Calculated properties

When Pd3Mg [Fmmm] is calculated with r²SCAN, the volume is 15 Å³ per atom. When La4In3GaO12 [P-1] is calculated with GGA-PBEsol, the volume is 13 Å³ per atom. We ran r²SCAN on AgCuPd6Ca8 [Fmm2] and found that its volume is 24 Å³ per atom. We ran r²SCAN on IrV11 [Immm] and found that its volume is 13 Å³ per atom. We ran r²SCAN on TaPd9In2 [I4/mmm] and found that its volume is 16 Å³ per atom. We ran LDA on BiGaCsH [P3m1] and found that its volume is 28 Å³ per atom. We ran PET-OMat-S+D3(BJ) (machine-learned potential) on Sb5As3Se12 [Pm] and found that its volume is 26 Å³ per atom. We ran SevenNet-l3i5 (machine-learned potential) on RuAs3 [P-1] and found that its volume is 19 Å³ per atom.